Relaxed structures from a DFT study of these cases:
- an O vacancy with 2 N in place of 2 O beside it near the interface of amorphous SiO2 on β-Ga2O3(-201)
- an O vacancy near the interface of amorphous SiO2 on β-Ga2O3(-201)

They can include metastable forms and reference structures, such as a clean host or a free molecule. Learned potentials proposed many of the starting structures, and made any amorphous part.

A periodic cell (Ga60N2O153Si33, charge +4, net moment 2 μB), relaxed in HSE06:
248
Lattice="10.5862 0 0 0.3246 10.5813 0 0 0 27.0751" pbc="T T T"
Ga 8.041 0.572 0.327
Ga 4.133 6.823 0.341
Ga 10.32 2.882 0.595
Ga 1.797 4.756 0.655
O 9.811 1.113 0.821
O 3.542 5.157 0.884
O 5.852 7.155 0.943
O 8.091 9.385 0.877
O 9.015 6.51 1.009
O 2.075 0.322 1.228
O 1.456 3.045 1.156
O 10.794 8.87 1.243
Ga 6.426 8.822 1.273
O 6.989 1.615 1.375
O 6.337 4.479 1.447
O 3.077 7.988 1.397
O 4.134 2.367 1.462
O 5.177 10.083 1.507
O 9.135 3.842 1.56
O 0.886 5.957 1.685
Ga 0.196 0.089 2.233
Ga 7.496 3.219 2.207
Ga 4.596 4.074 2.164
Ga 9.082 8.463 2.243
Ga 5.356 1.192 2.252
Ga 6.629 6.092 2.336
Ga 2.507 2.095 2.41
Ga 1.503 7.542 2.392
Ga 3.557 9.602 2.382
Ga 9.739 5.455 2.484
O 7.25 8.014 2.968
O 9.572 10.06 3.227
O 0.817 1.519 3.315
O 1.757 9.297 3.299
O 3.513 0.733 3.448
O 5.827 2.858 3.37
O 8.017 5.346 3.44
O 5.144 5.638 3.434
O 10.097 7.293 3.388
O 3.057 3.652 3.456
O 6.378 0.135 3.64
O 8.536 2.311 3.651
O 0.153 4.401 3.746
O 4.56 8.556 3.695
O 2.343 6.545 3.797
Ga 8.074 0.611 4.084
Ga 10.247 2.695 4.139
Ga 1.876 4.815 4.178
Ga 4.082 6.872 4.199
Ga 6.236 9.056 4.2
Ga 5.703 3.04 5.123
Ga 10.018 7.298 5.234
Ga 1.647 9.378 5.151
Ga 3.476 0.94 5.266
Ga 7.843 5.226 5.263
O 5.142 1.437 5.889
O 7.32 3.566 5.879
O 9.519 5.66 5.903
O 1.086 7.777 5.878
O 3.273 9.857 5.874
O 0.496 10.571 5.945
O 7.986 0.696 5.989
O 6.675 6.42 6.043
O 8.827 8.492 5.989
O 2.334 2.127 6.105
O 10.152 2.796 6.051
O 1.749 4.898 6.083
O 3.925 6.987 6.074
O 6.101 9.175 6.056
O 4.682 4.067 6.354
Ga 9.501 10.026 6.904
Ga 6.202 0.32 7.034
Ga 0.764 1.511 6.96
Ga 8.421 2.434 7.033
Ga 2.146 6.644 7.019
Ga 10.539 4.56 7.102
Ga 5.143 5.882 7.093
Ga 7.31 7.937 7.067
Ga 4.333 8.829 7.061
Ga 2.841 3.666 7.152
O 9.653 1.117 8.001
O 6.826 1.894 8.022
Ga 5.556 3.174 7.955
O 8.987 3.958 8.134
O 3.309 5.416 8.094
O 0.602 6.105 8.146
O 5.52 7.606 8.067
O 2.818 8.15 8.101
O 7.695 9.71 8.073
O 4.925 10.381 8.13
O 1.123 3.339 8.182
O 8.318 6.88 8.312
O 10.477 9.027 8.302
O 1.713 0.517 8.393
O 6.123 4.839 8.411
O 3.891 2.667 8.461
Ga 10.008 7.32 8.829
Ga 1.669 9.324 8.779
Ga 7.852 5.185 8.882
Ga 3.449 0.969 8.993
Ga 10.13 0.619 9.681
Ga 3.089 5.568 9.902
Ga 5.3 7.787 9.885
Ga 7.468 9.921 9.903
Ga 0.963 3.431 10.035
O 4.751 6.107 10.445
O 6.985 8.214 10.448
O 1.114 9.757 10.55
O 9.097 10.402 10.59
O 0.381 1.847 10.712
O 2.641 3.946 10.676
O 7.887 5.436 10.719
O 2.042 6.872 10.738
O 9.904 7.403 10.724
O 4.152 8.944 10.685
O 3.164 1.179 10.834
O 5.985 0.338 10.923
O 10.424 4.591 11.01
O 6.148 3.607 11.243
Ga 8.004 7.108 11.565
Ga 0.557 6.227 11.681
Ga 10.193 9.194 11.678
Ga 2.778 8.289 11.825
Ga 1.471 0.721 11.942
N 7.219 3.121 11.853
Ga 5.473 5.259 11.875
Ga 4.61 10.434 11.927
Ga 8.815 4.293 11.978
Ga 3.476 2.812 12.098
Ga 6.444 1.454 12.315
O 8.673 8.591 12.576
O 6.424 6.534 12.699
O 2.899 9.955 12.661
O 10.419 0.125 12.777
O 4.712 1.584 12.837
O 0.808 7.918 12.839
O 1.9 2.311 13.004
O 4.194 4.424 12.954
O 1.442 5.187 13.024
O 3.733 7.188 13.011
O 8.968 5.897 13.089
O 5.699 9.388 13.245
O 9.62 3.013 13.315
O 7.564 0.637 13.595
Ga 9.304 1.234 13.601
Ga 0.775 3.588 13.693
Ga 7.474 9.4 13.652
Ga 3.065 5.69 13.766
Ga 5.393 7.657 13.818
Si 8.489 6.614 14.522
Si 0.659 7.932 14.475
O 7.374 7.807 14.664
O 9.84 7.373 15.032
O 0.997 9.409 15.011
O 1.71 6.824 15.056
O 0.678 4.22 15.415
O 4.729 7.25 15.448
N 7.923 5.323 15.526
O 9.387 0.564 15.577
O 7.655 2.56 15.821
O 3.103 5.112 15.822
Si 1.452 5.484 15.997
Si 0.611 10.465 16.152
Si 7.201 4.029 16.329
O 5.602 4.138 16.269
O 1.233 1.161 16.371
Si 8.142 1.173 16.531
O 3.282 2.764 16.625
Si 4.064 4.144 16.783
Si 4.763 8.05 16.815
O 6.941 0.189 16.902
O 3.862 9.419 16.881
O 6.311 8.412 17.187
O 0.812 5.973 17.353
Si 2.134 1.991 17.462
O 0.413 9.625 17.476
O 8.916 1.615 17.859
O 7.776 4.03 17.995
O 4.119 7.19 18.038
Si 6.723 9.694 18.065
O 4.082 4.642 18.312
O 2.972 1.025 18.407
O 1.241 2.957 18.399
Si 3.763 10.077 18.381
O 9.022 6.221 18.648
O 6.293 6.06 18.748
Si 10.658 6.27 18.763
Si 8.357 2.659 18.936
O 5.339 10.083 18.857
Si 4.668 6.015 18.98
Si 0.902 9.233 18.985
Si 7.706 5.434 19.089
O 2.502 9.367 19.146
O 7.961 9.441 19.067
O 0.514 7.704 19.261
O 6.98 2.183 19.582
O 9.607 3.069 19.806
Si 0.588 3.526 19.784
O 0.578 5.135 19.758
O 10.489 10.145 19.877
Si 8.956 9.776 20.323
O 7.705 4.793 20.53
O 4.239 6.161 20.498
O 8.026 0.454 21.102
Si 6.837 1.525 21.097
O 1.283 3.093 21.132
O 5.392 0.866 21.253
O 9.083 8.529 21.328
O 3.253 10.283 21.719
Si 7.175 4.323 22.03
O 7.216 2.712 22.109
Si 4.31 5.654 22.057
Si 4.055 0.821 22.172
O 3.468 2.307 22.155
O 5.635 4.734 22.161
Si 2.28 3.353 22.39
O 2.958 4.819 22.368
O 0.874 8.781 22.544
Si 9.823 8.637 22.784
Si 2.143 9.77 22.849
O 4.489 6.902 23.041
O 8.203 4.979 23.057
O 1.183 0.579 23.339
O 9.263 9.995 23.471
O 9.324 7.327 23.579
O 4.53 0.513 23.676
O 1.439 3.1 23.763
O 3.07 9.188 24.028
Si 8.261 6.213 24.115
O 6.744 6.667 24.303
Si 0.882 1.72 24.415
Si 5.237 7.205 24.47
O 9.884 1.607 24.713
O 5.518 8.787 24.746
Si 4.393 9.913 24.661
Si 8.983 0.233 24.86
O 8.759 5.708 25.548
O 7.662 0.689 25.63
O 4.302 6.654 25.639
O 1.588 1.438 25.86
O 9.946 9.704 25.883
O 4.055 10.541 26.114
O 0.237 7.217 26.266
O 1.818 9.364 26.331
Si 2.233 0.178 26.664
O 0.175 4.615 26.684
Si 9.813 6.009 26.711
Si 0.381 8.765 26.659

A periodic cell (Ga60N2O153Si33, charge +3, net moment 1 μB), relaxed in HSE06:
248
Lattice="10.5862 0 0 0.3246 10.5813 0 0 0 27.0751" pbc="T T T"
Ga 8.045 0.573 0.334
Ga 4.138 6.829 0.34
Ga 10.325 2.881 0.599
Ga 1.8 4.758 0.656
O 9.817 1.111 0.825
O 3.548 5.16 0.875
O 5.857 7.159 0.945
O 8.094 9.386 0.886
O 9.011 6.498 1.002
O 1.465 3.043 1.146
O 2.081 0.317 1.227
O 10.796 8.865 1.247
Ga 6.429 8.824 1.291
O 6.991 1.618 1.377
O 6.34 4.478 1.448
O 3.082 7.992 1.398
O 4.141 2.369 1.464
O 5.181 10.088 1.511
O 9.137 3.841 1.559
O 0.889 5.962 1.68
Ga 0.205 0.089 2.237
Ga 7.5 3.22 2.216
Ga 4.599 4.078 2.168
Ga 5.36 1.195 2.263
Ga 6.634 6.091 2.336
Ga 9.086 8.47 2.255
Ga 2.513 2.098 2.41
Ga 1.509 7.543 2.395
Ga 3.563 9.604 2.389
Ga 9.742 5.457 2.484
O 7.256 8.014 2.974
O 9.58 10.063 3.231
O 0.824 1.524 3.31
O 1.762 9.299 3.301
O 5.832 2.859 3.377
O 3.059 3.658 3.448
O 8.019 5.343 3.439
O 5.145 5.641 3.429
O 10.098 7.292 3.388
O 3.519 0.737 3.45
O 6.391 0.129 3.637
O 8.547 2.306 3.646
O 0.164 4.397 3.734
O 4.573 8.553 3.691
O 2.354 6.542 3.79
Ga 8.082 0.611 4.098
Ga 10.255 2.696 4.146
Ga 1.882 4.817 4.186
Ga 4.09 6.873 4.208
Ga 6.244 9.056 4.215
Ga 5.709 3.043 5.134
Ga 10.019 7.305 5.24
Ga 1.65 9.384 5.159
Ga 3.481 0.944 5.274
Ga 7.845 5.234 5.269
O 5.152 1.432 5.881
O 7.332 3.567 5.869
O 9.529 5.658 5.889
O 1.094 7.774 5.865
O 3.283 9.855 5.865
O 0.498 10.579 5.939
O 7.993 0.701 5.993
O 10.161 2.8 6.049
O 6.674 6.431 6.034
O 8.824 8.503 5.976
O 2.338 2.137 6.1
O 1.756 4.902 6.083
O 3.927 6.989 6.076
O 6.103 9.18 6.062
O 4.688 4.071 6.357
Ga 9.506 10.027 6.915
Ga 6.204 0.325 7.049
Ga 0.773 1.517 6.967
Ga 8.428 2.44 7.037
Ga 2.147 6.651 7.028
Ga 10.542 4.568 7.11
Ga 5.146 5.891 7.103
Ga 7.314 7.943 7.078
Ga 4.335 8.837 7.078
Ga 2.843 3.673 7.165
O 9.664 1.125 7.999
O 6.83 1.904 8.018
Ga 5.561 3.185 7.973
O 8.989 3.964 8.126
O 3.31 5.423 8.1
O 0.604 6.113 8.138
O 5.522 7.612 8.073
O 2.812 8.162 8.095
O 7.701 9.713 8.076
O 4.926 10.392 8.126
O 1.126 3.349 8.185
O 8.337 6.874 8.287
O 10.487 9.018 8.281
O 1.731 0.519 8.377
O 6.139 4.848 8.401
O 3.897 2.667 8.458
Ga 10.012 7.324 8.847
Ga 1.667 9.334 8.792
Ga 7.864 5.193 8.9
Ga 3.454 0.972 9.011
Ga 10.133 0.649 9.693
Ga 3.084 5.581 9.917
Ga 5.316 7.779 9.908
Ga 7.478 9.911 9.921
Ga 0.964 3.459 10.051
O 4.757 6.096 10.435
O 7.01 8.197 10.432
O 1.103 9.791 10.537
O 9.1 10.43 10.578
O 0.398 1.867 10.71
O 2.654 3.947 10.669
O 7.902 5.445 10.715
O 9.922 7.426 10.72
O 4.155 8.939 10.686
O 3.169 1.178 10.838
O 2.041 6.882 10.751
O 5.986 0.347 10.91
O 10.427 4.614 11.014
O 6.153 3.621 11.237
Ga 8.018 7.106 11.614
Ga 0.545 6.245 11.717
Ga 10.199 9.215 11.683
N 7.222 3.138 11.856
Ga 5.462 5.261 11.888
Ga 2.801 8.273 11.857
Ga 4.62 10.429 11.941
Ga 1.475 0.731 11.954
Ga 8.815 4.326 12.022
Ga 3.484 2.819 12.112
Ga 6.453 1.463 12.307
O 8.661 8.651 12.529
O 6.417 6.544 12.672
O 2.899 9.955 12.658
O 10.42 0.149 12.777
O 4.719 1.586 12.831
O 0.809 7.927 12.847
O 1.909 2.314 13.005
O 4.191 4.423 12.959
O 1.46 5.188 13.03
O 3.763 7.176 13.02
O 8.973 5.964 13.052
O 5.702 9.393 13.232
O 9.64 3.017 13.299
O 7.566 0.65 13.582
Ga 9.301 1.25 13.626
Ga 0.783 3.594 13.704
Ga 7.484 9.412 13.658
Ga 3.079 5.698 13.804
Ga 5.446 7.655 13.85
Si 0.627 7.928 14.487
Si 8.452 6.549 14.603
O 7.362 7.829 14.627
O 9.803 7.407 15.027
O 0.995 9.406 15.014
O 1.682 6.815 15.063
O 0.726 4.18 15.432
O 4.696 7.263 15.446
N 7.967 5.297 15.517
O 9.368 0.548 15.576
O 7.617 2.524 15.809
O 3.119 5.119 15.811
Si 1.457 5.469 16.004
O 5.597 4.051 16.249
Si 7.232 4.075 16.215
Si 0.586 10.453 16.154
O 1.208 1.146 16.387
Si 8.11 1.172 16.525
O 3.238 2.77 16.61
Si 4.083 4.118 16.757
Si 4.744 8.041 16.821
O 6.929 0.16 16.903
O 3.848 9.416 16.887
O 6.289 8.397 17.201
O 0.824 5.952 17.365
Si 2.112 1.991 17.461
O 0.389 9.602 17.475
O 8.894 1.592 17.858
O 7.775 4.019 17.992
O 4.093 7.181 18.041
Si 6.707 9.682 18.066
O 4.077 4.625 18.291
O 2.968 1.032 18.403
O 1.22 2.942 18.414
Si 3.751 10.081 18.379
O 9.009 6.234 18.642
O 6.277 6.057 18.752
Si 10.639 6.259 18.755
Si 8.332 2.666 18.906
O 5.324 10.081 18.864
Si 7.696 5.411 19.036
Si 4.658 5.995 18.96
Si 0.888 9.217 18.979
O 2.486 9.376 19.147
O 7.938 9.43 19.081
O 0.516 7.687 19.265
O 6.968 2.167 19.577
O 9.581 3.036 19.811
Si 0.551 3.513 19.785
O 0.538 5.122 19.764
O 10.478 10.126 19.879
Si 8.942 9.769 20.321
O 7.701 4.801 20.506
O 4.218 6.138 20.483
O 8.021 0.443 21.116
Si 6.841 1.523 21.088
O 1.25 3.096 21.144
O 5.397 0.859 21.27
O 9.071 8.526 21.336
O 3.253 10.273 21.719
Si 7.179 4.328 21.993
Si 4.307 5.642 22.038
O 3.451 2.302 22.127
O 7.218 2.716 22.098
Si 4.049 0.822 22.164
O 5.635 4.73 22.151
Si 2.268 3.35 22.379
O 2.956 4.811 22.372
O 0.869 8.773 22.545
Si 9.817 8.634 22.782
Si 2.138 9.764 22.842
O 8.198 4.983 23.037
O 4.486 6.889 23.029
O 1.174 0.572 23.332
O 9.268 9.993 23.482
O 9.32 7.328 23.587
O 4.496 0.533 23.685
O 1.449 3.091 23.768
O 3.06 9.183 24.028
Si 8.258 6.204 24.104
O 6.742 6.658 24.31
Si 0.891 1.712 24.413
Si 5.236 7.204 24.452
O 9.894 1.603 24.729
O 5.523 8.79 24.699
Si 4.386 9.908 24.65
Si 8.988 0.232 24.867
O 8.761 5.692 25.536
O 7.667 0.692 25.637
O 4.303 6.678 25.636
O 1.607 1.42 25.852
O 9.943 9.704 25.895
O 4.062 10.507 26.12
O 0.229 7.213 26.263
O 1.815 9.351 26.335
Si 2.241 0.161 26.664
O 0.177 4.611 26.684
Si 9.808 6 26.704
Si 0.377 8.758 26.664

A periodic cell (Ga60N2O153Si33, charge +2), relaxed in HSE06:
248
Lattice="10.5862 0 0 0.3246 10.5813 0 0 0 27.0751" pbc="T T T"
Ga 8.047 0.613 0.379
Ga 4.151 6.853 0.361
Ga 10.33 2.902 0.637
Ga 1.813 4.778 0.683
O 9.833 1.126 0.839
O 3.563 5.18 0.874
O 5.881 7.194 0.935
O 8.105 9.419 0.913
O 9.003 6.496 1.009
O 1.487 3.047 1.127
O 2.102 0.328 1.234
Ga 6.436 8.86 1.321
O 10.796 8.883 1.269
O 7.003 1.653 1.43
O 3.095 8.018 1.416
O 4.17 2.399 1.501
O 6.351 4.492 1.474
O 5.196 10.13 1.541
O 9.142 3.855 1.592
O 0.895 5.992 1.688
Ga 4.615 4.108 2.224
Ga 0.217 0.112 2.266
Ga 5.375 1.236 2.337
Ga 7.501 3.255 2.291
Ga 6.651 6.119 2.332
Ga 9.088 8.518 2.3
Ga 2.53 2.128 2.421
Ga 1.522 7.566 2.418
Ga 3.581 9.632 2.414
Ga 9.75 5.481 2.501
O 7.264 8.039 2.989
O 0.842 1.558 3.313
O 1.769 9.331 3.319
O 9.589 10.103 3.265
O 3.038 3.702 3.424
O 8.026 5.359 3.45
O 5.142 5.702 3.394
O 10.101 7.319 3.403
O 3.533 0.765 3.475
O 5.842 2.898 3.469
O 6.412 0.141 3.663
O 8.574 2.327 3.675
O 0.18 4.424 3.744
O 4.586 8.577 3.705
O 2.361 6.572 3.809
Ga 8.086 0.649 4.15
Ga 10.278 2.723 4.173
Ga 1.895 4.847 4.224
Ga 4.098 6.898 4.237
Ga 6.254 9.074 4.246
Ga 1.66 9.421 5.186
Ga 3.52 0.957 5.305
Ga 5.693 3.106 5.267
Ga 7.867 5.249 5.285
Ga 10.025 7.339 5.262
O 5.182 1.444 5.913
O 7.369 3.589 5.894
O 9.547 5.688 5.903
O 1.102 7.808 5.883
O 3.3 9.873 5.884
O 0.19 0.049 5.954
O 7.991 0.751 6.042
O 6.689 6.453 6.028
O 8.829 8.551 5.973
O 2.399 2.161 6.143
O 10.188 2.83 6.065
O 4.542 4.26 6.13
O 1.754 4.929 6.104
O 3.934 7.043 6.095
O 6.105 9.203 6.083
Ga 9.516 10.07 6.927
Ga 0.807 1.575 7.003
Ga 2.167 6.669 7.042
Ga 6.199 0.387 7.115
Ga 8.424 2.487 7.083
Ga 2.994 3.701 7.149
Ga 10.599 4.581 7.102
Ga 5.154 5.831 7.064
Ga 7.304 7.978 7.08
Ga 4.35 8.829 7.09
O 9.684 1.155 8.016
O 9.041 4.001 8.145
O 3.325 5.432 8.112
O 5.533 7.59 8.076
O 2.817 8.179 8.117
O 7.694 9.727 8.09
O 6.906 1.893 8.165
O 1.179 3.344 8.179
O 0.626 6.133 8.153
O 4.938 10.394 8.153
O 6.192 4.809 8.325
O 8.362 6.927 8.268
O 10.501 9.052 8.278
O 1.767 0.542 8.371
O 4.05 2.689 8.507
Ga 7.893 5.253 8.842
Ga 10.039 7.355 8.839
Ga 1.681 9.373 8.796
Ga 5.784 3.122 8.888
Ga 3.47 1.002 9.001
Ga 10.076 0.656 9.715
Ga 3.065 5.57 9.929
Ga 5.298 7.741 9.907
Ga 7.436 9.911 9.933
Ga 0.932 3.453 10.029
O 4.751 6.056 10.431
O 6.98 8.194 10.45
O 1.081 9.803 10.534
O 9.07 10.398 10.587
O 0.375 1.864 10.711
O 2.619 3.931 10.658
O 7.814 5.457 10.67
O 9.901 7.417 10.707
O 4.136 8.903 10.689
O 3.15 1.173 10.829
O 6.082 3.503 10.809
O 2.014 6.857 10.765
O 5.944 0.351 10.913
O 10.377 4.602 10.985
Ga 7.988 7.085 11.614
N 7.217 3.079 11.693
Ga 5.595 5.085 11.749
Ga 0.496 6.217 11.714
Ga 10.179 9.189 11.675
Ga 1.45 0.705 11.938
Ga 8.72 4.244 11.917
Ga 2.786 8.244 11.862
Ga 4.613 10.399 11.94
Ga 3.451 2.77 12.083
Ga 6.417 1.539 12.299
O 8.643 8.627 12.53
O 6.388 6.439 12.64
O 2.877 9.936 12.645
O 10.393 0.126 12.772
O 4.679 1.549 12.84
O 0.78 7.907 12.833
O 4.25 4.352 12.861
O 1.875 2.29 12.997
O 1.45 5.148 13.006
O 8.956 5.921 13.007
O 3.723 7.151 13.042
O 5.662 9.326 13.212
O 9.583 2.998 13.267
O 7.512 0.637 13.565
Ga 9.243 1.232 13.561
Ga 7.437 9.395 13.622
Ga 0.725 3.566 13.666
Ga 3.114 5.591 13.692
Ga 5.435 7.568 13.812
Si 0.601 7.906 14.471
Si 8.435 6.514 14.553
O 7.333 7.784 14.575
O 9.771 7.385 14.998
O 0.97 9.386 14.999
O 1.65 6.807 15.051
O 0.697 4.157 15.397
O 4.723 7.224 15.446
N 7.962 5.278 15.502
O 9.343 0.526 15.561
O 3.11 5.082 15.728
O 7.6 2.503 15.796
Si 1.446 5.447 15.944
Si 0.558 10.438 16.129
O 5.582 4.026 16.223
Si 7.216 4.056 16.179
O 1.188 1.125 16.376
Si 8.097 1.153 16.507
O 3.214 2.761 16.6
Si 4.063 4.11 16.713
Si 4.76 8.025 16.799
O 6.912 0.153 16.907
O 3.866 9.405 16.859
O 6.302 8.383 17.2
O 0.846 5.893 17.341
Si 2.096 1.969 17.445
O 0.364 9.592 17.457
O 8.879 1.573 17.846
O 7.76 3.996 17.979
O 4.1 7.195 18.04
Si 6.701 9.671 18.065
O 4.052 4.638 18.241
O 2.965 1.01 18.378
O 1.206 2.904 18.417
Si 3.748 10.059 18.352
O 9.011 6.206 18.605
O 6.272 6.034 18.732
Si 10.643 6.225 18.712
Si 8.316 2.647 18.889
Si 4.653 5.988 18.934
Si 0.879 9.193 18.947
O 5.315 10.062 18.862
Si 7.694 5.392 19.01
O 2.477 9.356 19.115
O 7.929 9.424 19.088
O 0.512 7.658 19.221
O 6.954 2.156 19.575
O 0.527 5.101 19.745
O 9.562 3.018 19.799
Si 0.533 3.493 19.776
O 10.481 10.095 19.87
Si 8.944 9.762 20.319
O 7.705 4.805 20.492
O 4.219 6.114 20.464
O 8.042 0.451 21.107
Si 6.849 1.517 21.089
O 1.22 3.09 21.146
O 5.414 0.835 21.295
O 9.058 8.534 21.352
O 3.257 10.251 21.714
Si 7.187 4.33 21.98
Si 4.308 5.627 22.02
O 3.444 2.29 22.067
O 7.228 2.718 22.09
O 5.639 4.72 22.137
Si 4.043 0.812 22.156
Si 2.264 3.335 22.36
O 2.957 4.794 22.35
O 0.855 8.774 22.553
Si 9.802 8.646 22.799
Si 2.131 9.758 22.838
O 8.198 4.991 23.028
O 4.479 6.867 23.022
O 1.173 0.576 23.307
O 9.258 10.005 23.504
O 9.304 7.338 23.599
O 4.446 0.561 23.696
O 1.474 3.077 23.765
O 3.045 9.181 24.03
Si 8.253 6.202 24.112
O 6.732 6.641 24.318
Si 0.915 1.699 24.415
Si 5.232 7.209 24.44
O 5.534 8.803 24.613
Si 4.379 9.903 24.642
O 9.92 1.601 24.742
Si 8.996 0.243 24.896
O 8.767 5.688 25.537
O 4.302 6.735 25.645
O 7.686 0.721 25.671
O 1.656 1.393 25.832
O 9.95 9.707 25.907
O 4.082 10.455 26.133
O 10.803 7.223 26.277
O 1.817 9.344 26.354
Si 2.262 0.142 26.678
O 0.179 4.624 26.705
Si 9.803 6.003 26.72
Si 0.374 8.763 26.69
